{"formula": "bixbyite In2O3", "case": "arsenic at an interstitial site", "xc": "r2SCAN with HSE06 band edges", "transition level above valence band (+1/0) [eV]": 2.57}
{"formula": "Cs2AuBrF8", "sg": "Immm", "case": "197Au Mössbauer effect", "xc": "DFT (r2SCAN)", "quadrupole splitting (Au) [mm/s]": -1.61, "field gradient Vzz (Au) [×10²¹ V/m²]": -14.9, "field gradient's asymmetry (Au)": 0.32}
{"formula": "monolayer PbI2/Ti2CCl2", "xc": "r2SCAN+rVV10 with HSE06 band edges", "remark": "this method failed a lab check: a barrier's change between two contacts, against spectra", "electron barrier [eV]": 0.63}
{"formula": "Sc11Nb3O24", "sg": "P1", "case": "titanium dopant on a niobium site, site 1a at 0.75 0.75 0.75, in the growth that favours it most", "xc": "r2SCAN with HSE06 band edges", "formation energy with Fermi level at valence band top (charge -1) [eV]": 2.22}
{"formula": "CsAuSe2", "sg": "Cmcm", "xc": "r2SCAN+rVV10", "field gradient Vzz (Au) [×10²¹ V/m²]": 21.3, "field gradient's asymmetry (Au)": 0.46}
{"formula": "Cu5AuGa2", "sg": "I4/mmm", "xc": "DFT (r2SCAN)", "field gradient Vzz (Au) [×10²¹ V/m²]": -10.7, "field gradient's asymmetry (Au)": 0.00, "quadrupole coupling size (Au) [MHz]": 142, "highest NQR line (Au) [MHz]": 70.8}
{"formula": "CaCoGa2", "sg": "Cmcm", "xc": "DFT (r2SCAN)", "Curie Weiss temperature [K]": 14}
{"formula": "FeCoIr2", "sg": "I-4m2", "xc": "r2SCAN + SOC", "magnetic anisotropy constant [MJ/m³]": -6.74, "magnetic anisotropy energy [meV per magnetic atom]": -1.1}
{"formula": "Sc5IrAu2", "sg": "Pbam", "xc": "DFT (r2SCAN)", "field gradient Vzz (Ir) [×10²¹ V/m²]": 38.4, "field gradient's asymmetry (Ir)": 0.98, "quadrupole coupling size (Ir) [MHz]": 758, "highest NQR line (Ir) [MHz]": 436, "field gradient Vzz (Au) [×10²¹ V/m²]": -30.3, "field gradient's asymmetry (Au)": 0.67}
{"formula": "BiSb3Te6", "sg": "R-3m", "case": "electrons", "xc": "HSE06 + SOC", "Seebeck coefficient at 900 K (doping 1e+18 per cm³) [μV/K]": 38, "Seebeck coefficient at 900 K (doping 1e+19 per cm³) [μV/K]": -4}
{"formula": "ordered Ca2Ge0.5Si0.5", "sg": "R-3m", "xc": "HSE06 + SOC", "undoped conductivity over relaxation time (a, 600 K) [×10¹⁸ per Ω m s]": 0.0022, "undoped conductivity over relaxation time (a, 900 K) [×10¹⁸ per Ω m s]": 0.089, "undoped conductivity over relaxation time (c, 600 K) [×10¹⁸ per Ω m s]": 0.0022, "undoped conductivity over relaxation time (c, 900 K) [×10¹⁸ per Ω m s]": 0.088}
{"formula": "Tm2Te5", "sg": "Cmcm", "xc": "r2SCAN+rVV10", "daylight through a 10 nm film [%]": 59}
{"formula": "La4Ru2Au", "sg": "Cc", "case": "197Au Mössbauer effect", "xc": "DFT (r2SCAN)", "quadrupole splitting (Au) [mm/s]": 3.74, "field gradient Vzz (Au) [×10²¹ V/m²]": 31.8, "field gradient's asymmetry (Au)": 0.83}
{"formula": "LaIrSn2", "sg": "Cmcm", "xc": "DFT (r2SCAN)", "quadrupole coupling size (Ir) [MHz]": 41.5, "highest NQR line (Ir) [MHz]": 20.8}
{"formula": "TiMnCo2Ir2In2", "sg": "P-4m2", "xc": "r2SCAN + SOC", "orbital moments (spins along c, Mn) [μB]": 0.037, "orbital moments (spins along c, Co) [μB]": 0.028, "orbital moments (spins along c, Ir) [μB]": -0.028, "orbital moments (spins along a, Mn) [μB]": 0.043}
{"formula": "Sr7Zr(BO3)6", "sg": "R-3", "case": "Nb on Zr's site, in the growth that favours it most", "xc": "r2SCAN with HSE06 band edges", "formation energy with Fermi level at valence band top (charge +1) [eV]": -3.01, "formation energy with Fermi level at valence band top (charge 0) [eV]": 0.53, "formation energy with Fermi level at valence band top (charge -1) [eV]": 4.97, "formation energy with Fermi level at valence band top (charge -2) [eV]": 10.24}
{"formula": "Ba2S", "sg": "P4/nmm", "xc": "r2SCAN+rVV10", "resistivity times mean free path along worst axis [×10⁻¹⁶ Ω m²]": 706}
{"formula": "Ta2V3Fe", "sg": "R-3m", "xc": "DFT (r2SCAN)", "mean spins by Hirshfeld partitioning (Fe) [μB]": 1.48}
{"formula": "Mg2Ir2Zn3", "sg": "C2/m", "case": "193Ir Mössbauer spectrum", "xc": "DFT (r2SCAN)", "quadrupole splitting (Ir) [mm/s]": 3.39, "field gradient Vzz (Ir) [×10²¹ V/m²]": 19.4, "field gradient's asymmetry (Ir)": 0.92}
{"formula": "Sc6OsTe2", "sg": "P-62m", "case": "189Os Mössbauer effect", "xc": "DFT (r2SCAN)", "quadrupole coupling (Os) [mm/s]": 19.47, "field gradient Vzz (Os) [×10²¹ V/m²]": 27.3, "field gradient's asymmetry (Os)": 0.00}
{"formula": "heidornite (Na2Ca3B5O8(SO4)2(OH)2Cl)", "case": "at 300 K", "xc": "DFT (r2SCAN)", "median free path (heat carriers) [nm]": 9.2, "median lifetime (heat carriers) [ps]": 3.0}
{"formula": "IrAgZn4", "sg": "C2/m", "xc": "DFT (r2SCAN)", "field gradient Vzz (Ir) [×10²¹ V/m²]": 15.0, "field gradient's asymmetry (Ir)": 0.93, "quadrupole coupling size (Ir) [MHz]": 296, "highest NQR line (Ir) [MHz]": 168}
{"formula": "La2ScCu", "sg": "P4mm", "xc": "DFT (r2SCAN)", "field gradient Vzz (Sc) [×10²¹ V/m²]": 2.44, "field gradient's asymmetry (Sc)": 0.00, "quadrupole coupling size (Sc) [MHz]": 13.0, "highest NQR line (Sc) [MHz]": 2.79, "field gradient Vzz (Cu) [×10²¹ V/m²]": -0.83, "field gradient's asymmetry (Cu)": 0.00}
{"formula": "TaNb2Au2", "sg": "I4/mmm", "case": "197Au Mössbauer effect", "xc": "DFT (r2SCAN)", "quadrupole splitting (Au) [mm/s]": -0.91, "field gradient Vzz (Au) [×10²¹ V/m²]": -8.53, "field gradient's asymmetry (Au)": 0.00}